First-principles data

r²SCAN+rVV10 run on S-substituted amorphous Al2O3 (5.4 O/nm² replaced, initially bare surface), simulation cell with a 1.11 nm² cross-section parallel to the surface (remark: a rebuilt layer, which a real surface needn't reach; one patch of a glass that a learned potential made) finished: pre-modification mean Bader charge of surface Al that becomes bonded to 1 added S = 2.58 e, Q_Bader (mean, after modification) of surface Al bonded to 1 added S = 2.54 e, average initial length of the Al–O back bonds left unbroken by the modification, for surface Al atoms that bond to 1 added S = 1.807 Å, mean Al–O back-bond length after modification, intact back bonds of surface Al bonded to 1 added S = 1.831 Å
LAK on r²SCAN geometries run on AlAs (F-43m) with Be on 3.12% of the Al sites (6.8×10²⁰ cm⁻³), periodic array of neutral dopants, at the undoped r2SCAN lattice, no spin-orbit coupling (remark: not checked against measurements) finished: EV − EF (undoped host with the same number of holes in jellium) = 0.146 eV
RPBE//rev-vdW-DF2 run on reaction Ni(CH2CHCH2)Cp(g) + 3/2 Si2H6(g) → NiSi2(s) + CpH(g) + SiH3CH2CHCH2(g) + 5/2 H2(g) (remark: this method missed its lab check, putting depositions too far uphill) finished: ΔE_elec of reaction = -1.90 eV, Gibbs free energy change at 200 °C for gaseous reactants and products each at 1 bar = -2.94 eV, Gibbs free energy change at 300 °C for gaseous reactants and products each at 1 bar = -3.15 eV, Gibbs free energy change at 400 °C for gaseous reactants and products each at 1 bar = -3.36 eV
r²SCAN run on rhombohedral perovskite lanthanum aluminum oxide, palladium replacing lanthanum (Pd_La) finished: nearest-neighbour Pd–O distance, charge state -2 = 2.34 Å, displacement of Pd from the lattice site in charge state -2 = 0.37 Å, nearest-neighbour Pd–O distance, charge state -3 = 2.65 Å, displacement of Pd from the lattice site in charge state -3 = 0.05 Å
harmonic transition-state theory on RPBE//rev-vdW-DF2 run on OC(O)CHCO(ads) → CHC(O)O(ads) + CO(ads) on Rh(100) finished: log10 of the forward rate constant in s⁻¹ at 200 °C = 10.9, log10 of the forward rate constant in s⁻¹ at 300 °C = 11.6, log10 of the forward rate constant in s⁻¹ at 400 °C = 12.0, log10 of the site-normalized backward rate constant in s⁻¹ at unit coverages, 300 °C = 1.5
r²SCAN with HSE06 band edges run on Ga3AlP4 (P-43m, No. 215), platinum replacing gallium (Pt_Ga), ordered phase of the alloy (remark: a charge may not be stable) finished: q_max (stable charge states) = 2 e, lowest stable charge state = -3 e
HSE06 run on ZnInGaO4 (R3m), Ba on In's site (remark: not checked against measurements) finished: q_max (stable charge states) = 1 e
r²SCAN+rVV10 on rev-vdW-DF2 geometries run on bare Al(111), ordered monolayer of the thiol C11H22S (R-SH → RS* + ½ H2, R = undec-10-enyl), 4.84 molecules per nm², 1 per cell (remark: this kind of calculation missed its lab check; such changes were mostly too negative; a thicker slab binds a little more weakly) finished: work function change upon coating = -0.72 eV
DD-r²SCAN run on monoclinic HfO2 (P21/c), Lu on Hf's site next to Sn on Hf's site, in its lowest form at each charge (remark: not checked against measurements) finished: defect relaxation volume in charge state -1 at EF = E_VBM = 6.6 Å³, relaxation volume for q = -1, EF at the CBM = 5.3 Å³, change in formation energy per unit tensile biaxial strain in the (001) plane for charge state -1 with the Fermi level at the valence band maximum = -82 meV/%, strain sensitivity of the charged-state formation energy at the VBM, q = -1, uniaxial tensile stress along [100], signed per unit tensile strain = -78 meV/%
RPBE run on pentamolybdenum trisilicide (Mo5Si3) (I4/mcm, No. 140), W5Si3 prototype, fully relaxed shear in the (010)[001] slip system finished: τ_true at shear strain γ = 21% = 15.2 GPa, τ_true at shear strain γ = 24.5% = 15.5 GPa, τ_true at shear strain γ = 28% = 15.3 GPa, τ_true at shear strain γ = 31.5% = 13.2 GPa
PBEsol run on hexagonal gallium(III) nitride, iron in an interstitial position (Fe_i), q = +1, spin state 2S = 3 finished: nearest-neighbor Fe–N distance (2 N atoms) = 2.06 Å, stretching force constant between iron and each of its 2 nearest nitrogen atoms = 5.7 eV/Å², separation between iron and its 3rd closest neighbouring nitrogen atom = 2.08 Å, k_stretch(Fe–N) for the 3rd nearest N = 5.7 eV/Å², nearest-neighbor Fe–Ga distance (3 Ga atoms) = 2.30 Å, stretching force constant between iron and each of its 3 nearest gallium atoms = 8.6 eV/Å²
G0W0@ωB97X-D3(BJ)//ωB97X-D3(BJ) run on gaseous SiMe2(tBu), name: (tert-butyl)dimethylsilicon (remark: not checked against measurements) finished: electron binding energy of occupied level 7, numbered downward from the highest with degenerate levels taken together = 13.6 eV, electron binding energy of occupied level 8, numbered downward from the highest with degenerate levels taken together = 13.9 eV, electron binding energy of occupied level 9, numbered downward from the highest with degenerate levels taken together = 14.4 eV, electron binding energy of occupied level 10, numbered downward from the highest with degenerate levels taken together = 14.7 eV, electron binding energy of occupied level 11, numbered downward from the highest with degenerate levels taken together = 15.1 eV, electron binding energy of occupied level 12, numbered downward from the highest with degenerate levels taken together = 16.1 eV
HSE06-D3(BJ)//r²SCAN+rVV10 run on bare (111)-oriented Cu2O substrate, etch step CH2F2(g) → CH2F (on 1 Cu) + F (on 1 Cu), with the surface's Cu-Cu and Cu-Cu formed (CH2F2 breaking its C-F bond), computational cell spanning 1.24 nm² in the surface plane (remark: not checked against measurements; a higher saddle may lie on the way; the saddle covers only a later part of the step; the saddle covers only part of the step; the surface is metastable, as it has a lower form) finished: back-reaction barrier = 0.64 eV
PBEsol run on bare ruthenium (0001) substrate, band of the bend of CH bonded to two C and Ru (mixed with the C-C stretch of CH bonded to two C and Ru; the highest in wavenumber of 7 such; one mode per cell) at the reacting site after the step C5H5* → C5H4* + H* (earlier: Cp is adsorbed alone), cell covering 1.0 square nanometres (remark: such values missed their lab check in r2SCAN+rVV10; the product may have lower forms) finished: ω_harm = 1275 cm^-1
r²SCAN + T-matrix and Boltzmann transport run on alpha-gallia, tungsten replacing gallium (W_Ga), charge state +3, free-carrier scattering neglected, defect concentration 1 × 10²⁰ cm⁻³, directionally averaged (remark: this method missed its lab check on dopants that give free carriers; the defect's scattering is probably a little low) finished: κL (300 K, defect IFC perturbation only) = 13.7 W m-1 K-1
rev-vdW-DF2//r²SCAN+rVV10 run on CuCl(110), reaction Cu* + Cl* + CF3COOH(g) → Cu vacancy + Cu(CF3COO)(g) + HCl(g) at a top Cu atom (originally bonded to 3 Cl), 1.60 nm² cell (remark: r2SCAN+rVV10 missed its lab check on which materials etch; the whole slab distorted, so it may not be the real surface) finished: overall reaction energy per atom removed = 3.19 eV